Calculated properties

We ran PET-MAD-S 1.6 (machine-learned potential) on the (110) surface of Ir3Pt (P4/mmm) (7.7 Å film) and found that its surface energy is 2.71 J/m2.
We ran hybrid DFT (HSE06) on a neutral Cu vacancy in BaPt3Cu2 (P6/mmm) (36-atom cell, from the pure elements) (remark: doubtful: it includes the strain energy of another functional's geometry) and found that its formation energy is 1.01 eV.
When a slab model of the (100) surface of Rb2MgHF3 (~10 Å slab cut parallel to {100} of the tetragonal parent structure, with Tl occupying the outermost Rb sites) is calculated with HSEsol, the electron affinity is 2.48 eV.
When dysprosium incorporated on the gadolinium sublattice (Dy_{Gd}) in orthorhombic GdAlO3 (doped with 25% dysprosium) is calculated with DFT (r2SCAN), the net spin moment of the cell is 26 μB and the largest spin moment on one atom is 6.863 μB.
We ran r²SCAN+SOC on a neutral La vacancy (next to 4 La and 12 Rh) in SrLa3Rh8 (R3m) (36-atom cell) and found that its density of states within about 0.4 eV of the Fermi level is 0.849 states/eV per atom.
When BaSrGe3 (100) (Cmcm) (film thickness 9.7 Å) is calculated with DFT (PBEsol), the surface energy is 0.85 J/m2.
When PdGaO2 (P6_3/mmc) is calculated with PBEsol+DMFT, the largest lasting moment of a d shell in the paramagnet is 0.092 μB and the largest instantaneous moment of a d shell is 0.884 μB.
When zirconium incorporated on the titanium sublattice (Zr_{Ti}) in TiCuAl5 (R3m) (1 out of 4) is calculated with r²SCAN-L, the density of states within about 0.4 eV of the Fermi level is 0.556 states/eV per atom.
We ran v2-sregTM on a neutral niobium-on-titanium antisite defect (Nb_{Ti}) in Nb2TiMoC4 (I-4m2) (simulation box of 32 atoms) and found that its density of states within about 0.4 eV of the Fermi level is 0.402 states/eV per atom.
We ran DFT (PBEsol) on Ag2Te2S (010) (C2/m) (film thickness 6.4 Å) and found that its surface energy is 0.33 J/m2.
We ran DFT (r2SCAN) on TlNi3O6 (C2/m) and found that its lattice constant a is 4.856 Å, its lattice constant b is 8.419 Å, its lattice constant c is 6.702 Å, its density is 5.953 g/cm³, its mean distance to the nearest neighbour is 1.973 Å and its β of the conventional cell is 104.0 °.
We ran DFT (r2SCAN) on Rb2Cd2OSe2 (C2/m) and found that its hole mass (harmonic mean over directions) is 0.670 m_e.
When a neutral hydrogen interstitial defect (H_{i}) in antiperovskite Co3PdN (simulation box of 35 atoms) is calculated with DFT (r2SCAN), the density of states within about 0.4 eV of the Fermi level is 0.619 states/eV per atom, the spin polarisation near the Fermi level is -74.89 %, the net spin moment of the cell is 38.38 μB and the largest spin moment on one atom is 1.783 μB.
We ran DFT (LDA) on InGa4Al3Se8 (P3m1) and found that its theoretical widest gap near the Fermi level is 1.000 eV and its theoretical gap between filled and empty levels is 1.000 eV.
We ran DFT (PBEsol) on Ti4Ru5Sn (P4/mmm) (remark: without LO-TO splitting) and found that its highest zone-center phonon frequency is 371 cm-1.
When MgHf2Ni2 (100) (P4/mbm) (film thickness 7.2 Å) is calculated with DFT (r2SCAN), the surface energy is 2.07 J/m2.
When TiMn12 (C2/m) is calculated with DFT (r2SCAN), the density of states within about 0.4 eV of the Fermi level is 1.268 states/eV per atom.
We ran hybrid DFT (HSE06) on Ga3Al3Sb2PAs3 (010) (Cm) (film thickness 6.1 Å) and found that its theoretical smallest direct gap is 1.140 eV.
We ran HISS on ZrWCoSi2 (100) (I-4m2) (film thickness 5.6 Å) and found that its density of states within about 0.2 eV of the Fermi level is 0.307 states/eV per atom, its spin polarisation near the Fermi level is 27.93 % and its largest spin moment on one atom is 1.849 μB.
We ran optPBE-vdW on ordered Cs0.25Rb0.75Au (R-3m) and found that its hole mass (harmonic mean over directions) is 0.229 m_e.
We ran r²SCAN+D3(BJ) on a neutral hydrogen-site vacancy (V_{H}) (site 4 of 4) in AgCN4H4 (P-1) (40-atom supercell, referenced to the pure elements) and found that its formation energy is 1.89 eV.
We ran DFT (r2SCAN) on Ru3Al5 (P4/mmm) and found that its density of states within about 0.4 eV of the Fermi level is 0.212 states/eV per atom.
We ran DFT (PBEsol) on LaCuIrGe2 (100) (I-4m2) (film thickness 8.3 Å) and found that its density of states within about 0.2 eV of the Fermi level is 0.608 states/eV per atom.
We ran MS-B86bl on C14 Mg2Lu (10-10) (film thickness 15.4 Å) and found that its work function is 3.31 eV.